According to r²SCAN+rVV10, Ba₃W₂O₉ (112̄0) [R3̄c] deposited on KInTe₂ (211) [I4/mcm] has a work of separation of 0.576 J/m², a shortest distance across of 2.22 Å and an interface dipole of -1.91 eV.